compound & space group & system & method & remark & result \\
\hline
Cs3H2F & I4/mmm & (110) surface, 6.1 Å film & PBEsol & - & CBM depth below vacuum 0.58 eV \\
Ba$_{2}$UCoO$_{6}$ & Fm$\bar{3}$m & - & PBEsol+SOC & - & largest single-site spin moment (m$_{max}$) 2.458 μB; max. abs. orbital moment on a single atom 0.262 μB \\
Ta$_{2}$Nb$_{4}$MoC$_{7}$ & R$\bar{3}$m & - & PBEsol & - & elastic modulus C$_{33}$ 563.3 GPa; elastic modulus C$_{44}$ 258.8 GPa; Poisson's ratio (Voigt–Reuss–Hill average) 0.235 \\
Y$_{2}$Ir$_{3}$Ga (10$\bar{1}$0) surface & P6$_{3}$/mmc & 9.5 Å thick film & HSE06 & - & workfunction 3.31 eV \\
AuSr₄N₂I & R-3m, #166 & Se-on-I substitution (SeI), substitution level 1/4 & r²SCAN+D4 & - & calculated largest E$_{g}$ near the Fermi energy 0.793 eV; calculated E$_{gap}$ (HOMO-LUMO) 0.000 eV \\
BaCuBi & P$\bar{6}$m2 & - & PET-MAD-S 1.6 (machine-learned potential) & - & elastic modulus C$_{44}$ 24.77 GPa; Poisson's ratio (Voigt–Reuss–Hill average) 0.247; polycrystalline longitudinal elastic wave velocity v$_{l}$ 3.357 km/s; speed of sound (shear waves, polycrystal) 1.946 km/s; θ$_{D}$ from the mean sound velocity 205.2 K \\
HgAlBSnO$_{6}$ & R3 & - & r²SCAN & doubtful & harmonic average of the effective mass of holes over crystal directions 1.829 m_0 \\
TaTiNb$_{2}$Zn$_{12}$ & I4/mmm & - & HSEsol & doubtful: it includes the strain energy of another functional's geometry & enthalpy of mixing ΔH$_{mix}$ from the P4/mmm end members TaNbZn$_{6}$ and TiNbZn$_{6}$ -3.985 meV per atom \\
CrRh (100) surface & Cmmm & 5.7 Å thick film & PBEsol & - & mean density of states in a window of roughly ±0.2 eV centred on E$_{F}$ 1.219 states/eV per atom \\
Zr2InN & P63/mmc & Sn substituting for In, 1 in 8 & r²SCAN & - & mean density of states in a window of roughly ±0.4 eV centred on E$_{F}$ 0.389 states/eV per atom \\
PdPtGe & I$\bar{4}$m2 & Co$_{\mathrm{Pt}}$ defect, doped with 12.5% cobalt & BLYP & - & mean density of states in a window of roughly ±0.4 eV centred on E$_{F}$ 0.424 states/eV per atom \\
NbRhNi$_{4}$ & F$\bar{4}$3m & Rh$_{\mathrm{Nb}}$ (q = 0) defect, vs. pure elements, 24 atoms/cell & PBEsol & - & formation energy E$_{f}$ 2.48 eV \\
ScPtAg & P4/nmm & neutral Sc vacancy, 24-atom cell & PBEsol & - & mean density of states in a window of roughly ±0.4 eV centred on E$_{F}$ 0.481 states/eV per atom \\
Ti$_{2}$WMoC$_{4}$ (010) surface & C2/m & 4.6 Å thick film & PBEsol & - & calculated bandgap energy 0.00 eV \\
ordered Sn$_{0.4}$Ge$_{0.2}$Si$_{0.4}$ (001) surface & C2/m & 11.5 Å thick hydrogen-passivated film & HSE06 & doubtful: it includes the strain energy of another functional's geometry & surface energy referenced to the bulk and molecular H$_{2}$ 0.687 J m-2 \\
In$_{2}$SnS (110) surface & I$\bar{4}$2d & 4.4 Å thick film & HSE03+SOC & - & ionisation energy 4.95 eV \\
In$_{3}$SbS$_{6}$ (010) surface & P2$_{1}$/m & 3.8 Å thick film & rMS-RPBEl & - & CBM depth below vacuum 3.88 eV \\
Y$_{3}$NiIn$_{5}$ & - & slab model of the (10$\bar{1}$0) surface, thickness: approx. 13 Å, indexing: ordered cell, substitution: Ga for outermost In & LDA & - & workfunction 3.40 eV \\
Ti2CrRh & P4/mmm & (110) surface, 10.6 Å film & r²SCAN+rVV10 & - & workfunction 4.44 eV \\
HgAlSCl & P3m1 & - & r²SCAN & doubtful: it relaxed to a cell whose proportions differ from the given one's by over 8% & average electron effective mass 0.37 m_0 \\
YAgS$_{2}$ & P$\bar{4}$2$_{1}$m & - & PBEsol & - & average volume per atom 20.9 Å3/atom \\
Co$_{2}$Pt$_{2}$Ni$_{3}$ (100) surface & C2/m & 8.0 Å thick film & HSE12s & - & mean density of states in a window of roughly ±0.2 eV centred on E$_{F}$ 0.269 states/eV per atom; spin polarisation in the vicinity of the Fermi level -28.94 %; largest single-site spin moment (m$_{max}$) 2.579 μB \\
TiPd$_{2}$Sb & P4/mmm & Ge$_{\mathrm{Sb}}$ defect, on 1 of 8 sublattice sites & r²SCAN & - & mean density of states in a window of roughly ±0.4 eV centred on E$_{F}$ 0.692 states/eV per atom \\
ZrIrPtZn & I$\bar{4}$m2 & - & BLYP & - & mean density of states in a window of roughly ±0.2 eV centred on E$_{F}$ 0.322 states/eV per atom; average Fermi velocity 6.971 10⁵ m/s \\
Sc$_{3}$BiTe$_{2}$ & I4/mmm & - & r²SCAN & - & ΔE$_{f}$ -1.15 eV per atom \\
BaPd$_{5}$Au$_{7}$ & Imm2 & Pt$_{\mathrm{Pd}}$ defect (next to 7 Au and 3 Pd), doped with 10% platinum & r²SCAN & - & mean density of states in a window of roughly ±0.4 eV centred on E$_{F}$ 0.460 states/eV per atom \\
Hf$_{2}$Zr$_{2}$SnS$_{10}$ & C2/m & freestanding sheet, 1L nanosheet & r²SCAN & - & CBM depth below vacuum 5.48 eV \\
Cs4HF2Br & Pmmm & - & PET-MAD-S 1.6 (machine-learned potential) & - & highest Γ-point phonon frequency of the simulation cell 648.7 cm-1 \\
NiAgCu$_{2}$ & P4/mmm & Ni$_{\mathrm{Cu}}$ (q = 0) defect, vs. pure elements, 32 atoms/cell & MS0 & doubtful: it includes the strain energy of another functional's geometry & formation energy E$_{f}$ 0.38 eV \\
AgCuO$_{2}$ (010) surface & P2$_{1}$/c & 8.2 Å thick film & PBEsol & - & calculated bandgap energy 0.00 eV \\
LaScC (010) surface & Pmmn & 13.7 Å thick film & r²SCAN & - & mean density of states in a window of roughly ±0.2 eV centred on E$_{F}$ 0.768 states/eV per atom \\
CoPt$_{3}$Ni$_{3}$ (010) surface & Imm2 & 7.2 Å thick film & SevenNet-0 (machine-learned potential) & - & surface energy γ 1.81 J m-2 \\